Simulation summary

formula	system	theory	remark	result
the product complex of the gas-phase abstraction Ru(CH2CHCHCH2)(PhEt) + O → Ru(cyclo[C(CHCH3)CHCHCHCHCH])(CH2CHCHCH2) + OH	triplet; PhEt: ethylbenzene	ωB97M-V//ωB97X-D3(BJ)	not checked against measurements	H$_{rel}$ (298 K, separated reactants as zero) -248.9 kJ/mol
Sn–O bond cleavage in Sn(CH$_3$)$_2$(OH)-OSn(OH)$_2$CH$_3$ (tin-oxo photoresist cluster model) by HCl in aqueous solution	extra explicit H2O: 3, etchant: 1 mol/L, preassociated, pathway: metal binds incoming ligand first	ωB97M-V/C-PCM//B3LYP-D4	this method missed its lab check; the change with temperature is unreliable; the vibrations don't confirm a saddle; a lower path may exist; the metal has fewer neighbors than in many solids, so may react far more easily than its film; the metal may hold too few waters; ωB97M-V's barriers on metals are below measured ones; forms with a further bridge, which can be much lower, were left out	common logarithm of the transition-state theory (TST) rate per bond per second with 1 molar pre-associated etchant at 80 °C 8.3
Si(001)/SiO$_2$/Hf$_{0.5}$Zr$_{0.5}$O$_2$ stack	O atom (bonded to 2 Si at 1.61 to 1.70 Å with an angle of 160°; 1.7 Å from the defect's centre; at the Si/SiO2 interface at the channel's lower face) at a Si dangling bond (backed by two Si and one O) (charge -1; 0.1 Å into the Si from the Si/SiO2 interface at the channel's lower face) in a stack	HSE06 ΔSCF	atoms' shifts narrowly missed their lab check; one small model of the interface	O 1s core-level shift (CLS) referenced to the mean binding energy within the a-SiO$_2$ on the channel's upper side in the absence of the defect -2.30 eV
orthorhombic Hf0.5Zr0.5O2 between TiN(111) electrodes with 5.6 more O per nm²	O atom (bonded to 2 Hf at 2.05 to 2.30 Å and 2 Zr at 2.10 to 2.46 Å; 2.5 Å from the defect's centre; 4.1 Å into the orthorhombic Hf0.5Zr0.5O2 from the electrode's outer plane that the polarization points away from) at an O vacancy (4.0 Å into the orthorhombic Hf0.5Zr0.5O2 from the electrode's outer plane that the polarization points away from) in a stack	PBEsol ΔSCF on r2SCAN geometries	atoms' shifts narrowly missed their lab check; one small model of the interface; the oxide has a head-to-head domain wall	E$_B$(O 1s, with defect) − E$_B$(O 1s, same atom without defect) -0.05 eV; ΔE$_B$^initial(O 1s) vs. the same atom without the defect 0.06 eV; final-state (screening) contribution to the O 1s binding energy shift relative to the same atom in the defect-free structure -0.11 eV